First-principles data

Calculations on Ca2Pd9Zn8 (R-3m) with DFT (r2SCAN) yield an atomic volume of 17 Å³ per atom. With DFT (r2SCAN), we obtain for N3Nb4Y (R-3m) an incompressibility of 235 GPa. With r2SCAN+U, we obtain for MgFeMo2O8 (C2/m) a mass density of 4.14 g cm⁻³ and an energy relative to the most stable decomposition products of 14 meV per atom. Calculations on AcLuS3 (Pnma) with DFT (r2SCAN) yield a first-step mass loss due to S release of 5.1 %. With DFT (r2SCAN), we obtain for Al4Mn3N10Si3 (C2) a mass density of 3.94 g cm⁻³, an energy relative to the most stable decomposition products of 47 meV per atom and a cohesive energy of 5.53 eV per atom. With DFT (r2SCAN), we obtain for As6Os7Sc4 (Im-3m) an E_form of -0.6 eV per atom. Calculations on BI3 (P63/m) with r2SCAN+D4 yield a net spin moment of 0.0 μ_B/atom. Calculations on Mn3Ni4Be2Bi (P4/nmm) with r2SCAN+rVV10 yield an E_form of -0.2 eV per atom. Calculations on MnFe2O4 (R3m) with hybrid DFT (HSE06) yield a maximum local moment m_max of 4.15 μB, a μ_0M of 0.76 T and an E(lowest non-FM order) − E(FM) of -168 meV per magnetic atom. When MnFe2O4 (spinel, Fd-3m) is measured, the ordered moment is 4.6 μB (powder, for Mn, 4.2 K, mean over tetrahedral A site, about 81% Mn, rest Fe, neutron diffraction) and the saturation magnetisation is 0.503 T (293 K). With r2SCAN+rVV10, we obtain for CdInNa2Rh (R3m) an E_form of -0.1 eV per atom. Calculations on CoH5Sr2 (I4mm) with DFT (r2SCAN) yield a net spin moment of 0.0 μ_B/atom. Calculations on 3R-S2W with r2SCAN+D4 yield a mass density of 7.53 g cm⁻³ and an energy relative to the most stable decomposition products of -920 meV per atom. As measured, S2W (R3m) has a density of 7.73 g/cm³ (3R). With DFT (r2SCAN), we obtain for Co4FeMnSn2 (P4/mmm) a mass density of 9.20 g cm⁻³, an energy relative to the most stable decomposition products of 12 meV per atom, a cohesive energy of 4.28 eV per atom and a total density of states (TDOS) at E_F of 0.21 per eV per atom. With DFT (r2SCAN), we obtain for Ge2Rh2Th (I4/mmm) a net spin moment of 0.0 μ_B/atom. Calculations on MgNa3NbO5 (C2/c) with DFT (r2SCAN) yield an E_form of -2.5 eV per atom. Calculations on K2O3Th (C2/m) with DFT (PBE) yield an atomic volume of 19 Å³ per atom. With DFT (r2SCAN), we obtain for As2GeO8Pb (C2/m) a net spin moment of 0.0 μ_B/atom. Calculations on AsF6Tl (Fm-3m) with DFT (r2SCAN) yield an E_form of -2.3 eV per atom. With hybrid DFT (HSE06), we obtain for half-Heusler FeSbTa a computed minimum direct energy gap of 2.42 eV. With hybrid DFT (HSE06), we obtain for HgPtSe3 (C2/m) a computed minimum direct energy gap of 1.47 eV. With DFT (r2SCAN), we obtain for BeEu2H6 (C2) an E_form of -0.5 eV per atom. Calculations on kyawthuite (BiO4Sb) with DD-r2SCANH with spin-orbit coupling yield an E_g^dir − E_g (DD-r2SCANH) of 0.10 eV. Calculations on As12Fe4Th (Im-3) with DFT (r2SCAN) yield an incompressibility of 133 GPa. With DFT (r2SCAN), we obtain for NNaO2 (P-421m) a mass density of 1.90 g cm⁻³, an energy relative to the most stable decomposition products of 77 meV per atom and a cohesive energy of 3.77 eV per atom. Experiment gives NNaO2 (Imm2) a density of 2.17 g/cm³. With DFT (PBE), we obtain for Cs5GdO4 (P42/n) a mass density of 3.99 g cm⁻³, an energy relative to the most stable decomposition products of 47 meV per atom and a cohesive energy of 3.55 eV per atom. Calculations on RhTe3 (Pnnm) with DFT (PBEsol) yield a mass density of 8.07 g cm⁻³ and a total density of states (TDOS) at E_F of 0.13 per eV per atom. With PBEsol+DMFT at 1200 K with U = 6 eV and a fixed double counting, we obtain for Ni7O8 (Fm-3m) (u: 6.0, double counting: fixed, kelvin: 1200) a minimum of the magnetic-ion character at the VBM and at the CBM (DMFT, 0 if gapless or if the gap is set by a wide band) of 5 %. Calculations on CdGeRb2Se4 (I-42m) with r2SCAN+rVV10 yield an E_form of -1.0 eV per atom. Calculations on AlMn2O6Rb (Cmcm) with r2SCAN+rVV10 (remark: the magnetic order is undecided) yield a net spin moment of 0.6 μ_B/atom. Calculations on BLiPt3 (P-62m) with DFT (PBE) yield a mass density of 14.25 g cm⁻³, an energy relative to the most stable decomposition products of -85 meV per atom, a cohesive energy of 5.41 eV per atom and a total density of states (TDOS) at E_F of 0.34 per eV per atom. With DFT (r2SCAN), we obtain for orthorhombic perovskite CaCoO3 a net spin moment of 0.0 μ_B/atom. Calculations on AlAsO3 (P6322) with r2SCAN+rVV10 yield an elastic shear modulus of 37 GPa and an E-modulus of 92 GPa.